With DFT-PBEsol, we obtain for LaNiGa (space group P63/mmc, #194) a calculated band gap Eg of 0.00 eV.

With DFT-PBEsol, we obtain for the (10-10) facet of MgCuP (space group P-62m, #189) (t_film = 21.7 Å) a work function Φ of 3.16 eV.

With DFT-r2SCAN, we obtain for Fe substituting for Pt in Ir3Pt (space group P4/mmm) (1 in 8) a N(E) within ~0.4 eV of EF of 0.970 states/eV per atom, a spin polarization P close to the Fermi level of 0.33 %, a total magnetization of the cell of 4.057 μ_B and a maximum site-projected spin moment of 3.417 μ_B.

Calculations on Ba4SrCa2 (space group R-3m, #166) with DFT (LDA) (remark: doubtful: it includes the strain energy of another functional's geometry) yield an enthalpy of formation of 0.06 eV/atom.

With DFT-r2SCAN, we obtain for CoCuAl6 (space group Pmmm, #47) a N(E) within ~0.4 eV of EF of 0.425 states/eV per atom.

With DFT-PBEsol, we obtain for Ag on the Mg site in KMg4Sb3 (space group P4/mmm, #123) (1-in-16 replacement) (remark: doubtful) a total magnetization of the cell of 0.249 μ_B and a maximum site-projected spin moment of 0.046 μ_B.

Calculations on ordered NbSe1.5Te0.5 (space group P-6m2, #187) with rVV10 yield a N(E) within ~0.4 eV of EF of 0.825 states/eV per atom.

Calculations on the (100) surface of IrRh2Co4 (space group C2/m) (12.7 Å film) with HSE12s yield a magnetic moment of 1.59 μB per atom.

Calculations on TaFe2Pt (space group I-4m2, #119) with DFT-PBEsol yield a N(E) within ~0.4 eV of EF of 0.877 states/eV per atom, a spin polarization P close to the Fermi level of -46.57 % and a maximum site-projected spin moment of 2.021 μ_B.

With DFT-r2SCAN, we obtain for a neutral P vacancy (site 3 of 4) in Ga5AlP6 (space group Pmm2, #25) (calculated in a cell of 24 atoms) an average nearest-neighbor outward relaxation at the defect site of -0.174 Å and a greatest distance moved by any host atom of 0.306 Å.

Calculations on the (100) facet of Zn2AlNO2 (space group Cmc21, #36) (t_film = 14.2 Å) with r²SCAN+D3(BJ)-ATM yield a VBM depth below vacuum of 5.79 eV.

With DFT-r2SCAN, we obtain for the (110) facet of TiWB2 (space group Amm2, #38) (t_film = 5.5 Å) a N(E) within ~0.2 eV of EF of 0.484 states/eV per atom.

With r²SCAN+SOC, we obtain for a neutral Nb antisite on the Sc site (site 2 of 2) in Sc3TaNb2C6 (space group C2/m, #12) (supercell size: 36 atoms, reference: pure elements) (remark: doubtful: it includes the strain energy of another functional's geometry) an E_f of -0.10 eV.

Calculations on Cl substituting for Se in Zn3S2Se (space group P3m1) (1 in 4) with DFT-PBEsol yield a ΔE_sub of 1.24 eV.

Calculations on the (110) facet of V2CrMn (space group Fm-3m, #225) (t_film = 4.0 Å) with HISS yield a work function Φ of 4.54 eV.

With SOGGA, we obtain for K2AgSb (space group Cmcm, #63) a bulk modulus B of 20 GPa.

With DFT-r2SCAN, we obtain for Ti2NbRuAl4 (space group Pmmm) a unit-cell edge length a of 3.941 Å, a lattice parameter b of 3.975 Å and a length of lattice vector c of 7.906 Å.

With DFT-HSE06, we obtain for ordered Pb2SnSTe0.5Se1.5 (space group Cm, #8) an enthalpy of formation of -0.48 eV/atom.

Calculations on a neutral I vacancy (next to 3 Ge) in a sheet of SrGe2I6 (27-atom cell) with DFT-PBEsol yield a total magnetization of the cell of 1 μ_B and a maximum site-projected spin moment of 0.069 μ_B.

Calculations on K3BAs2 (space group C2/c, #15) with DFT-r2SCAN yield a mean atomic volume of 31.1 Å^3/atom.

With vdW-DF-C09, we obtain for MnRu3Ir2 (space group P2/m, #10) a calculated band gap Eg of 0.00 eV.

Calculations on LiScPdGe (space group F-43m, #216) with DFT-HSE06 yield an enthalpy of formation of -0.88 eV/atom.

Calculations on Rb3NbS2Te2 (space group Fmm2) with r²SCAN+rVV10 yield an enthalpy of formation of -1.24 eV/atom.

Calculations on the (001) facet of Ni4Al (space group Imma, #74) (t_film = 17.8 Å) with optPBE-vdW yield a work function Φ of 4.50 eV.